Q: What does r2SCAN+rVV10 give for a free-standing (101) slab of polar orthorhombic (Pca21) Hf0.5Zr0.5O2 with 12 cation layers (P along c, Hf and Zr ordered on alternate planes, F⁻ adsorption on the positive side and F-for-O substitution on the negative side, 1 of each per 37 Å²) (remark: not checked against measurements)?
A: The polar displacement at the film center normalized to the bulk value (along the bulk polar direction) is 108 %, the magnitude of the in-plane cation off-centering relative to the anions at the slab center is 0.220 Å and the cation off-centering with respect to the anion sublattice in the middle of the film, toward the positive face is 0.220 Å.